Calculated properties

[SCAN] WMoN2 in P63/mmc: near-Fermi-level density of states (DOS, window half-width ≈ 0.2 eV) = 0.326 states/eV per atom
[optB88-vdW] hcp Ru in P63/mmc, +1% biaxial strain in the (0001) plane: near-Fermi-level density of states (DOS, window half-width ≈ 0.2 eV) = 0.838 states/eV per atom, ⟨vF⟩ = 6.615 10⁵ m/s, E(ε) − E(0) = 5.282 meV/atom, direction-averaged in-plane stress σip (positive for tension) = 5.820 GPa
[WC] BiRuTi2O6 in R3, at 5 GPa: near-Fermi-level density of states (DOS, window half-width ≈ 0.2 eV) = 0.312 states/eV per atom
[LDA] Sr2NbTiO6 in P4/mmm, +4.5% shear strain between [110] and [001]: near-Fermi-level density of states (DOS, window half-width ≈ 0.2 eV) = 0.182 states/eV per atom, E(ε) − E(0) = 6.780 meV/atom, shear stress τ = 3.999 GPa